MnP-type vanadium monosulfide by a calculation of the electrons' pair interaction (RPA screening on LDA's bands, with Morel-Anderson retardation) -> effective Coulomb repulsion μ* at a phonon energy scale of 25 meV 0.14